CuAu-I ordered GaInAs2 [P-4m2, #115], Si–vacancy defect pair (Si(In)–V(In)), In and Ga in alternate (001) planes (the real alloy is mostly random), charge -2, Cs symmetry, local vibrational mode: the 2nd highest of 3; HSE06 at r²SCAN's lattice; harmonic vibrational frequency (64-site supercell, single k-point) 353 cm⁻¹